Computed values

DyCuPb [P4222] was studied in PET-OMat-S (machine-learned potential), where its highest zone-centre vibration of the computed cell equals 141.2 cm⁻¹ and its energy relative to the F-43m order equals 353.6 meV/atom.

orthorhombic CaZrO₃ [Cmcm] was studied in rigid-ion Morse (force field), where its highest zone-centre vibration of the computed cell equals 931.8 cm⁻¹.

Within PET-OMAD-S+D3(BJ) (machine-learned potential), trigonal CsGeSbI₆ [P3̄1m] is found to have a highest zone-centre vibration of the computed cell of 184.5 cm⁻¹.

triclinic Hg₄SSeTe₂ [P1] was studied in PET-OMat-S+D3(BJ) (machine-learned potential), where its highest zone-centre vibration of the computed cell equals 238.2 cm⁻¹ and its energy relative to the I-42m order equals -2.707 meV/atom.

monoclinic AgCuHgGeTe₄ [C2] (C2-ordered) was studied in PET-OMat-S (machine-learned potential), where its highest zone-centre vibration of the computed cell equals 196.8 cm⁻¹ and its energy relative to the I-4 order equals 53.26 meV/atom.

Within PET-OMat-S (machine-learned potential), monoclinic Li₂PbSnS₂Se₂ [P2] (44% unlike-species pairs, P2 ordering) (remark: doubtful) is found to have a highest zone-centre vibration of the computed cell of 364.8 cm⁻¹ and an energy relative to the C2 order of 5.646 meV/atom.

monoclinic Ga₄TeS₃ [C2/m] (50% unlike-species pairs, P1 ordering) was studied in SevenNet-0+D3(BJ) (machine-learned potential), where its highest zone-centre vibration of the computed cell equals 302.3 cm⁻¹ and its energy relative to the Cm order equals -12.87 meV/atom.

Within PET-OMat-S (machine-learned potential), tetragonal In₂AlSe₄ [P4̄2₁m] is found to have a highest zone-centre vibration of the computed cell of 357.3 cm⁻¹ and an energy relative to the I-42m order of 42.29 meV/atom.